DFT results

DFT (PBEsol) predicts that NiPt2Pd3Si3 (space group Amm2) has an average distance d_avg from Ni to the 4 nearest atoms of 2.349 Å.